half-Heusler FeZrTe was studied in DFT-PBEsol, where its E_f equals -0.6 eV per atom.